Calculated properties

PET-OMat-S+D3(BJ) (machine-learned potential) run on SnSSe in #8 finished: V/N = 24.3 Å³/atom
AM05 run on LaTh3Zn2 in #42, neutral La monovacancy (V(La)), 24-atom supercell, elemental reference states (remark: doubtful: it includes the strain energy of another functional's geometry) finished: E_form = 2.76 eV